hydroxyl-covered monoclinic HfO2(-111) with OH densities of 2.3 nm⁻² (terminal) and 2.3 nm⁻² (bridging), Cl atom (bonded to Mo, and to Hf of the surface) of intact adsorbed MoO2Cl2, coverage 0.76 per nm²; r2SCAN+rVV10; r(Cl-Mo): 2.53 Å; bond length between adsorbate Cl and surface Hf: 2.63 Å; height z (z = 0 at the top heavy atom of the adsorbate-free surface): 0.8 Å
bare NiAl(110), Cl atom (bonded to Mo) of intact adsorbed MoOCl4, coverage 1.08 per nm²; r2SCAN+rVV10 (remark: may be in another magnetic state; at best metastable, as a reacted form is lower); r(Cl-Mo): 2.30 Å; height z (z = 0 at the top heavy atom of the adsorbate-free surface): 4.6 Å
clean W(110) surface, Cl atom (in Cl3Mo; bonded to Mo, and to 2 W of the surface) of the adsorbed product of the step MoCl4* → MoCl3* + Cl* (earlier: MoCl5 dissociates at its bond to Cl), coverage 0.88 per nm²; r2SCAN+rVV10 (remark: the product may have lower forms); r(Cl-Mo): 2.71 Å; d_min(Cl_ads–W_surf): 2.61 Å; longest Cl–W bond length to the surface: 2.68 Å; height z (z = 0 at the top heavy atom of the adsorbate-free surface): 2.3 Å
hydroxylated monoclinic ZrO2(-111), with 4.5 bridging OH per nm², Cl atom (bonded to Mo) of intact adsorbed MoO2Cl2, coverage 0.75 per nm²; r2SCAN+rVV10 (remark: a bond of the surface opens); r(Cl-Mo): 2.29 Å; height z (z = 0 at the top heavy atom of the adsorbate-free surface): 3.3 Å
fluorinated wurtzite ZnO(10-10), with 11.9 F per nm², Cl atom (in ClMoO2; bonded to Mo) of reacted MoO2Cl2 (split into ClMoO2 (on F, O and Zn) and Cl (on Zn)), coverage 0.75 per nm²; r2SCAN+rVV10 (remark: the surface is metastable, as it has a lower form; other products may be lower); r(Cl-Mo): 2.28 Å; height z (z = 0 at the top heavy atom of the adsorbate-free surface): 0.9 Å
bare Pd(111), Cl atom (in ClMoO2; bonded to Mo, and to Pd of the surface) of the adsorbed product of the step MoO2Cl2 → MoO2Cl* + Cl*, coverage 0.95 per nm²; r2SCAN+rVV10 (remark: the product may have lower forms); r(Cl-Mo): 2.32 Å; bond length between adsorbate Cl and surface Pd: 2.60 Å; height z (z = 0 at the top heavy atom of the adsorbate-free surface): 2.6 Å
clean Al(111) surface, Cl atom (in Cl2MoO; bonded to Mo) of the adsorbed product of the step MoO2Cl2 → MoOCl2* + O*, coverage 0.91 per nm²; r2SCAN+rVV10 (remark: the product may have lower forms); r(Cl-Mo): 2.36 Å; height z (z = 0 at the top heavy atom of the adsorbate-free surface): 2.9 Å
clean Ru(0001) surface, Cl atom (in Cl2MoO; bonded to Mo, and to Ru of the surface) of the adsorbed product of the step MoO2Cl2 → MoOCl2* + O*, coverage 0.99 per nm²; r2SCAN+rVV10 (remark: the product may have lower forms); r(Cl-Mo): 2.39 Å; bond length between adsorbate Cl and surface Ru: 2.42 Å; height z (z = 0 at the top heavy atom of the adsorbate-free surface): 2.5 Å
NH2/NH3-terminated AlN(0001) (3:1, one adsorbate on each top Al atom), Cl atom (bonded to Mo; one of 2 alike) of intact adsorbed MoO2Cl2, coverage 1.00 per nm²; r2SCAN+rVV10 (remark: the slab has an unscreened polarization field); r(Cl-Mo): 2.29 Å; height z (z = 0 at the top heavy atom of the adsorbate-free surface): 4.8 Å
(101)-oriented α-cristobalite SiO2 with a single-silanol surface concentration of 4.9 × 10¹⁴ cm⁻², Cl atom (in Cl4HMoO; bonded to Mo; one of 4 alike) of the adsorbed product of the step O-H* + MoOCl4 → O-MoCl4(OH)*, coverage 0.61 per nm²; r2SCAN+rVV10 (remark: the product may have lower forms); r(Cl-Mo): 2.31 Å; height z (z = 0 at the top heavy atom of the adsorbate-free surface): 1.9 Å
gaseous tetrachlorooxomolybdenum (MoOCl4), Cl atom (bonded to Mo; one of 4 alike), isolated molecule; r2SCAN+rVV10; r(Cl-Mo): 2.29 Å
bare anatase TiO2(101), Cl atom (in ClMoO2; bonded to Mo, and to Ti of the surface) of the adsorbed product of the step MoO2Cl2 → MoO2Cl* + Cl*, coverage 0.86 per nm²; r2SCAN+rVV10 (remark: the product may have lower forms); r(Cl-Mo): 2.30 Å; bond length between adsorbate Cl and surface Ti: 2.88 Å; height z (z = 0 at the top heavy atom of the adsorbate-free surface): 1.9 Å
clean NiSi(010) (Pnma setting, b the shortest axis), Cl atom (in Cl3MoO; bonded to Mo, and to Ni of the surface; one of 2 alike) of reacted MoOCl4 (split into Cl3MoO (on Ni and Si) and Cl (on Si)), coverage 0.89 per nm²; r2SCAN+rVV10 (remark: the thin slab distorts; the surface is metastable, as it has a lower form; other products may be lower); r(Cl-Mo): 2.44 Å; bond length between adsorbate Cl and surface Ni: 2.29 Å; height z (z = 0 at the top heavy atom of the adsorbate-free surface): 2.3 Å
clean Pt(111) surface, Cl atom (in ClMoO2; bonded to Mo) of the adsorbed product of the step MoO2Cl2 → MoO2Cl* + Cl*, coverage 0.94 per nm²; r2SCAN+rVV10 (remark: the program warned about the relaxation's electronic state; the product may have lower forms); r(Cl-Mo): 2.26 Å; height z (z = 0 at the top heavy atom of the adsorbate-free surface): 3.4 Å
bare RuAl (110) substrate, Cl atom (bonded to Mo, and to Al and 2 Ru of the surface) of intact adsorbed MoO2Cl2, coverage 1.00 per nm²; r2SCAN+rVV10 (remark: partly dissociated, with a bond stretched by over 18%; at best metastable, as a reacted form is lower); r(Cl-Mo): 2.78 Å; bond length between adsorbate Cl and surface Al: 2.46 Å; d_min(Cl_ads–Ru_surf): 2.56 Å; longest Cl–Ru bond length to the surface: 2.68 Å; height z (z = 0 at the top heavy atom of the adsorbate-free surface): 2.0 Å
am-Al2O3 with a surface OH concentration of 7.2 per nm², Cl atom (bonded to Mo; accepting 2 H bonds from O; one of 4 alike) of intact adsorbed MoOCl4, coverage 0.90 per nm²; r2SCAN+rVV10 (remark: one small patch, and a learned potential made the glass; the surface is metastable, as it has a lower form); r(Cl-Mo): 2.35 Å; length of the shortest hydrogen bond accepted from O (H to acceptor): 2.50 Å; height z (z = 0 at the top heavy atom of the adsorbate-free surface): 1.4 Å